compound; method; remark; result
film of HfGe₂ on F-terminated diamond(110); r2SCAN with HSE06 band edges; this method failed its lab check; "n-type SBH 0.24 eV; p-type SBH 5.06 eV"
Ga₀.₈₁₂₅In₀.₁₈₇₅As–Sn₀.₀₃₁₂₅Ge₀.₉₆₈₇₅ heterointerface, coherently strained to (110)-oriented Ge; HSE06 + SOC; this method failed a lab check: barrier for electrons; CBM of Sn0.03125Ge0.96875 relative to Ga0.8125In0.1875As 0.056 eV